[transition-state theory on r2SCAN+rVV10] Cl-covered Si(001)-2×1, reaction Si2H6(g) + Cl* → SiH3* + SiH3Cl(g) (exchange with a surface group; the two bonds swap partners) at a surface Si atom, 2.36 nm² cell (remark: not checked against measurements): decadic logarithm of the rate per available site in 1/s, from the gas phase over the barrier, at 1 Torr and 400 °C = -15.1, decadic logarithm of the rate per available site in 1/s, from the gas phase over the barrier, at 1 Torr and 600 °C = -11.3, decadic logarithm of the rate per available site in 1/s, from the gas phase over the barrier, at 1 Torr and 800 °C = -8.8, decadic logarithm of the rate per available site in 1/s, from the gas phase over the barrier, at 1 Torr and 1000 °C = -7.1, log10(k/s⁻¹) from the adsorbed state at 400 °C = -6.7
[transition-state theory on HSE06-D3(BJ)//r2SCAN+rVV10] chlorine-terminated Si(001)-2×1 surface, reaction AsH3(g) + Cl* → AsH2* + HCl(g) (exchange with a surface group; the two bonds swap partners) at a surface Ge atom next to Si, 2.36 nm² cell (remark: not checked against measurements): decadic logarithm of the rate of passage over the barrier (s⁻¹ per empty site) starting from gas at 1 Torr and 400 °C = -1.7, decadic logarithm of the rate of passage over the barrier (s⁻¹ per empty site) starting from gas at 1 Torr and 600 °C = -0.6, decadic logarithm of the rate of passage over the barrier (s⁻¹ per empty site) starting from gas at 1 Torr and 800 °C = 0.1, decadic logarithm of the rate of passage over the barrier (s⁻¹ per empty site) starting from gas at 1 Torr and 1000 °C = 0.6, log10(k/s⁻¹) from the adsorbed state at 400 °C = 5.9
[transition-state theory on RPBE//r2SCAN+rVV10] amorphous SiO2 with 1.4 free OH per nm², ligand transfer O* + SO2Cl2 → O-SO2Cl* + Cl*, which hands Cl to a top Si atom (originally bonded to 4 O), 1.45 nm² cell (remark: not checked against measurements; one patch of a glass that a learned potential made; the site is in a strained three-membered ring; the surface is metastable, as it has a lower form): log10 of the rate in s⁻¹ at which a free site reacts over the barrier with the gas at 1 Torr, 150 °C = -31.1, log10 of the rate in s⁻¹ at which a free site reacts over the barrier with the gas at 1 Torr, 250 °C = -25.1, log10 of the rate in s⁻¹ at which a free site reacts over the barrier with the gas at 1 Torr, 350 °C = -21.0